Calculated properties

crystal & system & theory & remark & unrelaxed removal energy of neutral H (all atoms fixed) [eV] \\
\hline
rearranged form of bare monoclinic HfO2(001), then modified (added HCl: 0.9 per nm²) & recoil ejection of H from the surface, kick along the outward normal to the H atom, which has 1 H-O bond to the surface and is outermost, 1.06 nm² cell at 0 K & PBEsol on r2SCAN geometries & not checked against measurements & 5.47 \\